{"compound": "ZrNb5C6", "space_group": "#12", "method": "DFT-LDA", "mass density [g/cm³]": 7.84, "E_compound − E_competing phases [meV per atom]": 9, "DOS(E_F) [per eV per atom]": 0.35}
{"compound": "RhGa", "space_group": "Pm-3m", "system": "no spin", "method": "r2SCAN meta-GGA", "mass density [g/cm³]": 10.37, "crystal binding energy relative to isolated atoms [eV atom⁻¹]": 4.85, "DOS(E_F) [per eV per atom]": 0.277}
{"compound": "TeO3", "space_group": "#167", "method": "r2SCAN+rVV10", "mass density [g/cm³]": 6.45, "E_compound − E_competing phases [meV per atom]": -79, "crystal binding energy relative to isolated atoms [eV atom⁻¹]": 3.77, "experimental value": "density 5.1 g/cm³"}
{"compound": "CdGa2GeO6", "space_group": "#146", "method": "r2SCAN meta-GGA", "mass density [g/cm³]": 6.70, "E_compound − E_competing phases [meV per atom]": 76, "crystal binding energy relative to isolated atoms [eV atom⁻¹]": 4.54}
{"compound": "BiAsO4", "space_group": "#88", "method": "r2SCAN meta-GGA", "mass density [g/cm³]": 7.60, "E_compound − E_competing phases [meV per atom]": -136, "crystal binding energy relative to isolated atoms [eV atom⁻¹]": 4.18, "experimental value": "density 7.64 g/cm³ (tetrarooseveltite, scheelite type, from X-ray cell)"}
{"compound": "CsNaS3", "space_group": "Cmc21", "method": "r2SCAN+rVV10", "mass density [g/cm³]": 3.05, "E_compound − E_competing phases [meV per atom]": 29, "crystal binding energy relative to isolated atoms [eV atom⁻¹]": 3.12}
{"compound": "Ca2GaSbO6", "space_group": "R-3", "method": "r2SCAN meta-GGA", "mass density [g/cm³]": 5.31, "E_compound − E_competing phases [meV per atom]": 22, "crystal binding energy relative to isolated atoms [eV atom⁻¹]": 5.13}
{"compound": "Hf3CdC2", "space_group": "#194", "method": "r2SCAN meta-GGA", "mass density [g/cm³]": 11.70, "E_compound − E_competing phases [meV per atom]": -8, "crystal binding energy relative to isolated atoms [eV atom⁻¹]": 6.71, "DOS(E_F) [per eV per atom]": 0.27}
{"compound": "AgCd2AlSe4", "space_group": "#121", "method": "r2SCAN+rVV10", "mass density [g/cm³]": 5.33, "E_compound − E_competing phases [meV per atom]": -1, "crystal binding energy relative to isolated atoms [eV atom⁻¹]": 3.27}
{"compound": "Y3Au4Ga4", "space_group": "#71", "method": "r2SCAN meta-GGA", "mass density [g/cm³]": 9.91, "E_compound − E_competing phases [meV per atom]": 31, "crystal binding energy relative to isolated atoms [eV atom⁻¹]": 4.17, "DOS(E_F) [per eV per atom]": 0.39}
{"compound": "Ba2Bi", "space_group": "#139", "method": "r2SCAN meta-GGA", "mass density [g/cm³]": 5.89, "E_compound − E_competing phases [meV per atom]": 23, "crystal binding energy relative to isolated atoms [eV atom⁻¹]": 3.11, "DOS(E_F) [per eV per atom]": 0.40}
{"compound": "Ba6Ga7O16", "space_group": "I-43d", "method": "r2SCAN meta-GGA", "mass density [g/cm³]": 4.70, "E_compound − E_competing phases [meV per atom]": 61, "crystal binding energy relative to isolated atoms [eV atom⁻¹]": 5.14, "DOS(E_F) [per eV per atom]": 0.08}
{"compound": "stannite Cu2MgSnS4", "method": "r2SCAN meta-GGA", "mass density [g/cm³]": 4.01, "E_compound − E_competing phases [meV per atom]": 19, "crystal binding energy relative to isolated atoms [eV atom⁻¹]": 3.80}
{"compound": "AgAuZn2", "space_group": "#225", "method": "r2SCAN meta-GGA", "mass density [g/cm³]": 11.64, "E_compound − E_competing phases [meV per atom]": -4, "crystal binding energy relative to isolated atoms [eV atom⁻¹]": 2.45, "DOS(E_F) [per eV per atom]": 0.23}
{"compound": "Sr2Cu6As5", "space_group": "#139", "method": "r2SCAN meta-GGA", "mass density [g/cm³]": 6.65, "E_compound − E_competing phases [meV per atom]": 15, "crystal binding energy relative to isolated atoms [eV atom⁻¹]": 3.63, "DOS(E_F) [per eV per atom]": 0.24}
{"compound": "ZnMoTeO6", "space_group": "P21212", "method": "r2SCAN+rVV10", "mass density [g/cm³]": 5.52, "E_compound − E_competing phases [meV per atom]": 13, "crystal binding energy relative to isolated atoms [eV atom⁻¹]": 4.74, "experimental value": "density 5.3 g/cm³ (orthorhombic, directly measured, not from cell)"}
{"compound": "Sc5O2", "space_group": "#15", "method": "DFT-LDA", "mass density [g/cm³]": 3.91, "E_compound − E_competing phases [meV per atom]": 58, "DOS(E_F) [per eV per atom]": 1.11}
{"compound": "niccolite (NiAs)", "method": "r2SCAN meta-GGA", "mass density [g/cm³]": 7.87, "E_compound − E_competing phases [meV per atom]": 8, "crystal binding energy relative to isolated atoms [eV atom⁻¹]": 4.05, "DOS(E_F) [per eV per atom]": 0.46, "experimental value": "density 7.57 g/cm³ (hexagonal)"}
{"compound": "AgInSeS", "space_group": "#24", "method": "r2SCAN+rVV10", "mass density [g/cm³]": 5.37, "E_compound − E_competing phases [meV per atom]": 5, "crystal binding energy relative to isolated atoms [eV atom⁻¹]": 3.41}
{"compound": "Tb2PtAl4Si2", "space_group": "I4/mmm", "method": "r2SCAN meta-GGA", "mass density [g/cm³]": 6.62, "E_compound − E_competing phases [meV per atom]": 13, "DOS(E_F) [per eV per atom]": 0.31}
{"compound": "CuInTe2", "space_group": "#122", "method": "r2SCAN+rVV10", "mass density [g/cm³]": 6.04, "crystal binding energy relative to isolated atoms [eV atom⁻¹]": 3.28, "experimental value": "density 6.1 g/cm³ (chalcopyrite), cohesive energy 2.78 eV per atom (mass spectrometry)"}
{"compound": "ThWSi2", "space_group": "#62", "method": "r2SCAN+rVV10", "mass density [g/cm³]": 10.37, "crystal binding energy relative to isolated atoms [eV atom⁻¹]": 6.59, "DOS(E_F) [per eV per atom]": 0.47}
{"compound": "CoSn23Ge8Te32", "space_group": "#8", "method": "r2SCAN+rVV10", "mass density [g/cm³]": 6.28, "E_compound − E_competing phases [meV per atom]": 41, "crystal binding energy relative to isolated atoms [eV atom⁻¹]": 3.27, "DOS(E_F) [per eV per atom]": 0.09}
{"compound": "CaMnO3", "space_group": "Pnma", "method": "r2SCAN+U+rVV10", "mass density [g/cm³]": 4.64, "E_compound − E_competing phases [meV per atom]": -2}
{"compound": "ilmenite-type ZnTiO3", "space_group": "R-3", "method": "r2SCAN meta-GGA", "mass density [g/cm³]": 5.20, "E_compound − E_competing phases [meV per atom]": 9, "crystal binding energy relative to isolated atoms [eV atom⁻¹]": 5.59, "experimental value": "density 5.16 g/cm³"}
{"compound": "CsKS", "space_group": "#129", "method": "r2SCAN+rVV10", "mass density [g/cm³]": 3.23, "E_compound − E_competing phases [meV per atom]": 21, "crystal binding energy relative to isolated atoms [eV atom⁻¹]": 2.88}
{"compound": "Y4Ni3Zn", "space_group": "#25", "method": "r2SCAN meta-GGA", "mass density [g/cm³]": 5.96, "E_compound − E_competing phases [meV per atom]": 16, "crystal binding energy relative to isolated atoms [eV atom⁻¹]": 4.35, "DOS(E_F) [per eV per atom]": 0.68}
{"compound": "Pd5TlP", "space_group": "#123", "method": "r2SCAN meta-GGA", "mass density [g/cm³]": 11.46, "E_compound − E_competing phases [meV per atom]": -39, "crystal binding energy relative to isolated atoms [eV atom⁻¹]": 4.15, "DOS(E_F) [per eV per atom]": 0.15}
{"compound": "ZrCo4Al", "space_group": "#216", "method": "r2SCAN meta-GGA", "mass density [g/cm³]": 7.52, "E_compound − E_competing phases [meV per atom]": 79, "crystal binding energy relative to isolated atoms [eV atom⁻¹]": 4.96, "DOS(E_F) [per eV per atom]": 1.18}
{"compound": "Ta3W5", "space_group": "#229", "method": "r2SCAN meta-GGA", "mass density [g/cm³]": 18.36, "E_compound − E_competing phases [meV per atom]": 17, "crystal binding energy relative to isolated atoms [eV atom⁻¹]": 8.06, "DOS(E_F) [per eV per atom]": 0.45}
{"compound": "Ra3In4O9", "space_group": "#166", "method": "r2SCAN meta-GGA", "mass density [g/cm³]": 8.40, "E_compound − E_competing phases [meV per atom]": 0, "crystal binding energy relative to isolated atoms [eV atom⁻¹]": 4.65}
{"compound": "NdNi2Ge2", "space_group": "I4/mmm", "method": "r2SCAN meta-GGA", "mass density [g/cm³]": 8.11, "E_compound − E_competing phases [meV per atom]": -46, "DOS(E_F) [per eV per atom]": 0.67}